Q: What does DFT-PBE give for tetragonal Ba1 Ge1 Ti1 (P4/nmm) (under biaxial strain of +1.6% in the (001) plane)?
A: The average volume per atom is 32.9 Å³ per atom.

Task: estimate the SevenNet-l3i5 (machine-learned potential) result for brannerite-type thorium titanate (uniaxial strain ε = +1% along [001]).
Answer: lowest ω_opt(Γ) (< 0 if imaginary) 99.94 1/cm

Q: What does DFT-PBE give for monoclinic Mo3 N2 W1 (Cm) (under biaxial strain of -3% in the (001) plane)?
A: The near-Fermi-level density of states (DOS, window half-width ≈ 0.4 eV) is 0.563 states/eV per atom, the ΔE vs. the undeformed cell is 28.33 meV/atom and the average in-plane stress (tensile positive) is -12.60 GPa.

Q: What does DFT-PBEsol give for orthorhombic As1 Fe2 Sb1 (Amm2) (under biaxial strain of +2% in the (001) plane)?
A: The longest center-to-vertex distance in the As coordination polyhedron is 2.472 Å and the ε_⊥ (normal to the (001) plane) is -2.113 %.

Task: estimate the WC result for a sheet of C1 Ge1 S1 Si1 (remark: doubtful).
Answer: EA 3.30 eV

Q: What does DFT-r2SCAN give for monoclinic Nb1 O10 Ta2 V1 (Pm) (under an applied pressure of 1.5 GPa)?
A: The average volume per atom is 13.3 Å³ per atom.

Task: estimate the DFT-r2SCAN result for tetragonal Ge1 Nb1 O8 Sc1 Si1 (I4̄m2).
Answer: ΔE_f -2.83 eV atom⁻¹

Task: estimate the DFT-PBE result for tetragonal Cu1 Ta1 (P4/nmm).
Answer: average volume per atom 15.4 Å³ per atom

Task: estimate the PBE+U result for rhombohedral Mn8 Na1 O13 (R3̄).
Answer: average volume per atom 11.4 Å³ per atom

Q: What does PBE+D3(BJ) give for ZnSnPAs (I212121) (-3% biaxial strain in the (001) plane)?
A: The calculated smallest direct gap is 0.169 eV.

Q: What does DFT-PBE give for orthorhombic Mo1 O9 W2 (Cmmm) (under biaxial strain of +2% in the (001) plane)?
A: The cell length a is 7.609 Å, the cell parameter along the b axis is 13.15 Å, the c is 3.820 Å, the crystallographic density D_x is 5.279 g/cm3, the mean nearest-neighbour distance is 1.928 Å and the minimum first-shell distance around W is 1.910 Å.

Q: What does DFT-PBEsol give for tetragonal Cl2 Li1 Na1 (P4/mmm)?
A: The ΔE_f is -1.83 eV atom⁻¹.